{"compound": "a bilayer of boron phosphide on WSSe (Se-W-S from the bottom) in AbA Ba stacking", "system": "sites lettered from the bottom, anions in capitals, strained to a common lattice", "method": "rev-vdW-DF2", "remark": "not checked against measurements; sensitive to the choice of valence shells", "distance from the top atomic plane of the lower layer to the bottom atomic plane of the upper layer [angstrom]": 3.447}
{"compound": "WSi2N4/WSi2N4 bilayer at 0° twist in AbBcBbA BcCaCcB registry", "system": "at -2% biaxial strain, sites lettered from the bottom, anions in capitals", "method": "LDA", "remark": "not checked against measurements", "distance from the top atomic plane of the lower layer to the bottom atomic plane of the upper layer [angstrom]": 3.014, "potential step ΔV (upper minus lower vacuum) [mV]": 107.1, "interlayer shear mode of rigid layers [cm⁻¹]": 12.9, "rigid-layer LBM frequency [cm⁻¹]": 22.7, "difference in mean electrostatic potential at the atomic sites (upper layer minus lower) [mV]": 104.4}
{"compound": "bilayer of GaSe-type GaInSe2 (Se-In-Ga-Se from the bottom) on GaSe-type GaInSe2 (Se-Ga-In-Se from the bottom) in AbbA BccB stacking", "system": "sites lettered from the bottom, anions in capitals", "method": "rev-vdW-DF2", "remark": "not checked against measurements; sensitive to the choice of valence shells", "distance from the top atomic plane of the lower layer to the bottom atomic plane of the upper layer [angstrom]": 3.083}
{"compound": "bilayer of GaSe-type In2SSe (S-In-In-Se from the bottom) in AbbA BaaB stacking", "system": "sites lettered from the bottom, anions in capitals", "method": "rev-vdW-DF2", "remark": "not checked against measurements; sensitive to the choice of valence shells", "distance from the top atomic plane of the lower layer to the bottom atomic plane of the upper layer [angstrom]": 3.033}